europium tungsten oxide Eu2W3O12 (space group C2/c) by PBE0 => spin magnetic moment μ_S on the europium atom 5.90 μB